Computed values

* Mn3MoSe6 [R-3]: DFT-r2SCAN total magnetic moment per atom 0.92 μB/atom
* CsVWO6 [Imma]: DFT-r2SCAN total magnetic moment per atom 0.00 μB/atom
* ordered Ba0.5Sr0.5O [P4/mmm]: DFT-r2SCAN total magnetic moment per atom 0.00 μB/atom
* MgAlCrS4 [Imma]: r2SCAN+rVV10 total magnetic moment per atom 0.00 μB/atom
* uranium nitride [R-3m]: DFT-r2SCAN total magnetic moment per atom 0.00 μB/atom
* rhombohedral lanthanum tungsten nitride: HSE06+D3 total magnetic moment per atom 0.00 μB/atom
* V4SiSb2 [I4/mcm]: DFT-r2SCAN total magnetic moment per atom 0.00 μB/atom
* MoGa15Si8Te8 [C2]: r2SCAN+rVV10 total magnetic moment per atom 0.00 μB/atom
* Pb2CdBr6 [P-31m]: r2SCAN+rVV10 total magnetic moment per atom 0.00 μB/atom
* Ti6In2O [C2/m]: DFT-r2SCAN total magnetic moment per atom 0.00 μB/atom
* Be7HgSn8Sb16 [I-4]: HSEsol total magnetic moment per atom 0.00 μB/atom
* CdIn2GeAs4 [I-42m]: r2SCAN+rVV10 total magnetic moment per atom 0.00 μB/atom
* Mn6ZnGaN2 [Fm-3m]: DFT-r2SCAN (remark: the magnetic order is undecided) total magnetic moment per atom 0.00 μB/atom
* InAl3P4 [P-43m]: r2SCANh total magnetic moment per atom 0.00 μB/atom
* Co2ZrAl [Fm-3m]: DFT-r2SCAN total magnetic moment per atom 0.00 μB/atom; vs experiment: saturation moment per atom 0.15 μB (L2_1)
* C14 CeOs2 [P63/mmc]: DFT-r2SCAN total magnetic moment per atom 0.00 μB/atom
* PZO [Amm2]: DFT-r2SCAN total magnetic moment per atom 0.00 μB/atom
* ScHfN2 [R-3m]: DFT-r2SCAN total magnetic moment per atom 0.00 μB/atom
* NiAs-type AlP [P63/mmc]: DFT-r2SCAN total magnetic moment per atom 0.00 μB/atom
* Ta3C [R-3m]: DFT-r2SCAN total magnetic moment per atom 0.00 μB/atom
* promethium(III) bromide [P63/mmc]: r2SCAN+rVV10 (remark: 4f moments left out) total magnetic moment per atom 0.00 μB/atom
* SrAu2As4 [Fddd]: DFT-r2SCAN total magnetic moment per atom 0.00 μB/atom
* TaMn3 [P3m1]: r2SCAN+rVV10 total magnetic moment per atom 0.00 μB/atom
* chrysoberyl (beryllium aluminate): DFT-HSE06 total magnetic moment per atom 0.00 μB/atom
* SrCa2P2 [P-3m1]: DFT-r2SCAN total magnetic moment per atom 0.00 μB/atom
* Ba4Zn3Al [Pmm2]: DFT-r2SCAN total magnetic moment per atom 0.00 μB/atom
* CoAl2Si2 [C2/m]: DFT-r2SCAN total magnetic moment per atom 0.00 μB/atom
* CaCu2Sn2 [C2/m]: DFT-r2SCAN total magnetic moment per atom 0.00 μB/atom
* SrLaAl3O7 [Cmm2]: DFT-r2SCAN total magnetic moment per atom 0.00 μB/atom
* Ti3AsN [Cmcm]: DFT-PBEsol total magnetic moment per atom 0.00 μB/atom
* BiSc6Se4 [Cmcm]: DFT-r2SCAN total magnetic moment per atom 0.00 μB/atom
* chalcopyrite silver aluminium sulfide: HSE06+D3 total magnetic moment per atom 0.00 μB/atom